Calculated properties

RPBE-D3//r²SCAN+rVV10 gives aniline adsorbed on bare monoclinic HfO2(001) (coverage 0.95 per nm², intact) (remark: the surface is metastable, as it has a lower form) an energy of adsorption, negative when adsorption is favorable of -1.34 eV. rev-vdW-DF2//r²SCAN+rVV10 predicts that SiMe3F adsorbed on hydroxylated α-Al2O3(0001), with 15.3 bridging OH per nm² (coverage 0.73 per nm², intact) (remark: not checked against measurements) has an energy of adsorption, negative when adsorption is favorable of -0.46 eV. r²SCAN+rVV10 predicts that H2O on θ = 0.5 ML O (threefold hollows, 2×1) on Mo(110) (coverage 0.89 per nm², intact) (remark: not checked against measurements) has an energy of adsorption, negative when adsorption is favorable of -0.78 eV. r²SCAN+rVV10//rev-vdW-DF2 gives cyclo[C(C(CH2)(CH3))CHCHC(CH3)CHCH] adsorbed on Ru(10-11) (remark: the same calculation in rev-vdW-DF2 missed its lab check) an Ead (negative = bound) of -4.74 eV and a ΔEf [CH4(g)/H2(g) reference] of 6.59 eV. RPA@PBEsol//r²SCAN+rVV10 predicts that SiMe3(NMe2) adsorbed on α-quartz SiO2(0001) with 9.7 geminal silanols per nm² (coverage 0.70 per nm², intact) (remark: not checked against measurements) has an energy of adsorption, negative when adsorption is favorable of -0.55 eV. r²SCAN+rVV10 predicts that SiCl4/(2×2)-O/Ir(111) with a quarter monolayer of fcc-site O (coverage 0.98 per nm², intact) (remark: not checked against measurements; at best metastable, as a reacted form is lower in r2SCAN+rVV10) has an energy of adsorption, negative when adsorption is favorable of -0.68 eV. HSE06-D3//r²SCAN+rVV10 gives TaCl5 adsorbed on the (0001) face of β-Si3N4 carrying 6.0 × 10¹⁴ cm⁻² OH and 6.0 × 10¹⁴ cm⁻² NH (coverage 0.67 per nm², intact) (remark: not checked against measurements; the surface is metastable, as it has a lower form; a bond of the surface opens) an energy of adsorption, negative when adsorption is favorable of -1.60 eV. r²SCAN+rVV10 gives N2 on an initially clean (10-10) surface of AlN (coverage 1.08 per nm², intact) (remark: not checked against measurements) an energy of adsorption, negative when adsorption is favorable of -0.48 eV. r²SCAN+rVV10 predicts that SiH(NMe2)3 adsorbed on Si(111), with one H on each top Si atom (coverage 0.87 per nm², intact) (remark: not checked against measurements) has an energy of adsorption, negative when adsorption is favorable of -0.49 eV. rev-vdW-DF2 gives HCl adsorbed on Si-terminated C54-TiSi2(111) (remark: this method missed its lab check) an Ead (negative = bound) of -0.23 eV. r²SCAN+rVV10//rev-vdW-DF2 predicts that AlH3/W(110) (remark: the same calculation in rev-vdW-DF2 missed its lab check) has an Ead (negative = bound) of -3.96 eV and a formation energy relative to Al(s) and H2(g) of -2.41 eV. RPBE-D3//r²SCAN+rVV10 predicts that MoO2Cl2 on a fluorinated bixbyite In2O3(111) slab with 3.4 F in bridging sites per nm² (coverage 0.56 per nm², intact) (remark: not checked against measurements; a bond of the surface opens) has an energy of adsorption, negative when adsorption is favorable of -0.99 eV. RPBE//rev-vdW-DF2 gives Al/Rh-terminated RhAl(110) with adsorbed Al(CH3)ClF (remark: the same calculation in rev-vdW-DF2 missed its lab check; some starts fell apart, so it may be short-lived) an Ead (negative = bound) of -0.99 eV and a reaction energy of formation from solid aluminum and the gases CH4, HCl, HF and H2 of -2.64 eV.